First-principles data

chalcopyrite CuBSe2 (I-42d) by AFQMC on cohesion (with the RPA's size correction) -> E_coh (AFQMC) 3.97 eV per atom, relative correlation contribution to the cohesive energy 47 %
F2HNa (I4/mcm) by AFQMC on cohesion (with the RPA's size correction) -> E_coh (AFQMC) 3.66 eV per atom, relative correlation contribution to the cohesive energy 30 %
CsCl-type BrTl by AFQMC on cohesion (with the RPA's size correction) -> E_coh (AFQMC) 2.83 eV per atom, relative correlation contribution to the cohesive energy 42 %; vs measured: cohesive energy 2.389 eV per atom (CsCl type)
AlH6K3 (P21/c) by AFQMC on cohesion (with the RPA's size correction) -> E_coh (AFQMC) 2.32 eV per atom, relative correlation contribution to the cohesive energy 29 %
antifluorite K2S by AFQMC on cohesion (with the RPA's size correction) -> E_coh (AFQMC) 2.84 eV per atom, relative correlation contribution to the cohesive energy 35 %; vs measured: cohesive energy 199.9 kcal/mol (experimental atomization energy per formula unit)